Within HSE06, the Hf–Hf complex (Hf_Si–Hf_Si) in α-quartz SiO2 (lowest-energy configuration for each charge state) (remark: the pair may not be bound; depends on the cell's size; not checked against measurements) is found to have a ∂(ε(+1/0) − E_VBM)/∂P of 153 meV/GPa and a ∂(E_CBM − ε(+1/0))/∂P of -48 meV/GPa.
Within harmonic transition-state theory on rev-vdW-DF2, the reaction CH3CH(CH3)OH* → CH3CH(CH3)O* + H* on Ru(0001) precovered with 1.3 dmpd per nm² (1.59 nm² cell, dmpd: 2,4-dimethylpentadienyl) (remark: this method missed its lab check on clean surfaces' barriers; any barrier to entering the layer is left out; may be too fast, as any rise to the separated fragments isn't counted) is found to have a log10(reaction probability per collision from the gas) at 300 °C, site blocking by the layer ignored of -0.7.
Cleavage through a sheet of Cu on Mo sites in the (001) plane of MoSi2 (space group I4/mmm) (C11b structure, 2.44 Cu per nm² or 1 per 4 primitive cells of the plane, neutral cell, cut between atomic planes 1.33 Å apart, with Si outermost on both sides, with Cu in the crystal before cleaving) was studied in r2SCAN, where its q_Bader(Cu) equals 0.00 e, its closest Cu-Si contact equals 2.608 Å and its expansion perpendicular to the sheet equals 0.00 Å.
HI* dissociation into H* and I* on (CH3)3CN-covered Mo(110) ((CH3)3CN coverage 2.9 nm⁻²) (surface cell area 1.75 nm²) was studied in harmonic transition-state theory on RPBE//rev-vdW-DF2 (remark: the saddle is mainly another motion than the bond's breaking; the reactant is unbound in this method, so this means little), where its 200 °C forward rate constant, log10(k/s⁻¹) equals 11.8, its 300 °C forward rate constant, log10(k/s⁻¹) equals 11.9 and its 400 °C forward rate constant, log10(k/s⁻¹) equals 12.0.